First-principles data

- WPt₂ (space group #71): PBEsol (remark: not checked against measurements) (ħω_p,a)² 68.2 eV², ħ²ω_p² (Drude, E ∥ b) 25.8 eV², cc component of the squared intraband plasma frequency, (ħω_p,cc)² 16.1 eV²
- monoclinic CoGe (space group C2/m): PBEsol (remark: not checked against measurements) (ħω_p,xx)² along a 6.37 eV², (ħω_p,yy)² along b 40.9 eV², (ħω_p,zz)² 9.03 eV²